Within r2SCAN meta-GGA, AuBa2Pd4Sn3 (P-4m2) is found to have an E_form of -0.70 eV/atom. Ag2ZnSnS4 (Pmc21) was studied in GGA-PBEsol, where its E_form equals -0.36 eV/atom. Within HSE06 hybrid DFT, TiRhGe (P63/mmc) (remark: doubtful: it includes the strain energy of another functional's geometry) is found to have an E_form of -0.90 eV/atom. Ba2Pt3 (Cmce) was studied in GGA-PBEsol, where its E_form equals -0.77 eV/atom. Al2GaInO6 (C2/c) was studied in DFT-LDA (remark: doubtful: it includes the strain energy of another functional's geometry), where its E_form equals -2.62 eV/atom. Pt2NiCu3 (C2/m) was studied in r2SCAN meta-GGA, where its E_form equals -0.12 eV/atom. Within DFT-LDA, IrRuSc2 (Fm-3m) (remark: doubtful: it includes the strain energy of another functional's geometry) is found to have an E_form of -0.82 eV/atom. Within PET-OMAD-S (machine-learned potential), AlIn4P5 (I-4m2) is found to have an E_form of -0.27 eV/atom. Within DFT-LDA, MgB7 (magnesium heptaboride) (Imma) (remark: doubtful: it includes the strain energy of another functional's geometry) is found to have an E_form of -0.14 eV/atom. Cu4Ni3 (C2/m) was studied in GGA-PBEsol, where its E_form equals 0.11 eV/atom. Cl4Cs2I2Te (I4/mmm) was studied in HSE06 hybrid DFT, where its E_form equals -1.23 eV/atom. Within GGA-PBEsol, AsK4P3Rb8 (Imm2) is found to have an E_form of -0.22 eV/atom. SnGeTe2 (Pmc21) was studied in r2SCAN+rVV10, where its E_form equals -0.13 eV/atom. Within r2SCAN meta-GGA, NbNiRh (Amm2) is found to have an E_form of -0.37 eV/atom. Within PET-OMat-S (machine-learned potential), WRhPt (Imm2) is found to have an E_form of -0.31 eV/atom. An ultrathin sheet of MoS4V (Cm) (1L nanosheet) was studied in HSE06+D3(BJ) (remark: doubtful: it includes the strain energy of another functional's geometry), where its E_form equals -0.89 eV/atom. Al2AuBaGe (I4mm) was studied in r2SCAN+SOC, where its E_form equals -0.63 eV/atom. MnRuTa2 (P4/mmm) was studied in MACE-MPA-0 (machine-learned potential), where its E_form equals -0.32 eV/atom. Hf5Zn (P4/mmm) was studied in r2SCAN+D3(BJ), where its E_form equals -0.05 eV/atom. Co2Si2W (I4/mmm) was studied in DFT-LDA (remark: doubtful: it includes the strain energy of another functional's geometry), where its E_form equals -0.26 eV/atom. Within r2SCAN meta-GGA, CuNiSb2 (P-3m1) is found to have an E_form of -0.14 eV/atom. Na2PtSe2 (Cmc21) was studied in MACE-MPA-0 (machine-learned potential), where its E_form equals -0.84 eV/atom. Within MACE-MPA-0 (machine-learned potential), Br2Li4NNa (R-3m) is found to have an E_form of -1.03 eV/atom. CaNiCu4 (P-6m2) was studied in BLYP (remark: doubtful: it includes the strain energy of another functional's geometry), where its E_form equals -0.20 eV/atom.